First-principles data

[r²SCAN+rVV10 with HSE06 band edges] monolayer PtTe2/NbS2 interface (remark: this method failed a lab check: a barrier's change between two contacts, against spectra): E_c − E_F at the interface = 0.999 eV, E_F − E_v at the interface = -0.348 eV
[r2SCAN] ZrIr2/c-BN (110) Schottky junction: γ_int = 4.04 J/m²